Simulation summary

rutile GeO2 (P42/mnm), Cu on Ge's site by r2SCAN meta-GGA (remark: this charge state isn't settled) => distance from the Cu atom to its nearest neighbour, O (charge -2) 1.96 Å, displacement of the Cu atom from the lattice site (charge -2) 0.00 Å
beta-Ga2O3 (C2/m), Cu on Ga's site, on the 4i site with 6 O neighbours at a mean 2.00 Å by HSE06 hybrid DFT (remark: this charge state isn't settled) => distance from the Cu atom to its nearest neighbour, O (charge +2) 1.93 Å, displacement of the Cu atom from the lattice site (charge +2) 0.14 Å, distance from the Cu atom to its nearest neighbour, O (charge 0) 1.94 Å, displacement of the Cu atom from the lattice site (charge 0) 0.05 Å, distance from the Cu atom to its nearest neighbour, O (charge -1) 1.95 Å, displacement of the Cu atom from the lattice site (charge -1) 0.02 Å
cubic scandium sesquioxide, substitutional copper on the scandium site (Cu_Sc), substitutional site 8a, coordination number 6 with O ligands, mean bond length at the site 2.12 Å by HSE06 hybrid DFT => distance from the Cu atom to its nearest neighbour, O (charge -1) 2.06 Å, displacement of the Cu atom from the lattice site (charge -1) 0.01 Å, distance from the Cu atom to its nearest neighbour, O (charge -2) 2.03 Å, displacement of the Cu atom from the lattice site (charge -2) 0.75 Å
cubic strontium titanium trioxide, copper at an interstitial site (Cu_i) by DD-RSH-CAM => distance from the Cu atom to its nearest neighbour, O (charge +3) 1.79 Å, distance from the Cu atom to its nearest neighbour, O (charge +2) 1.90 Å, distance from the Cu atom to its nearest neighbour, O (charge +1) 2.03 Å